First-principles data

When Cd8SeS3Te4 (P3m1, trigonal) is calculated with PBEsol+D3 (remark: doubtful: it includes the strain energy of another functional's geometry), the formation energy referenced to the P3m1 phases of Cd2SeTe and Cd2STe is -0.155 meV atom⁻¹.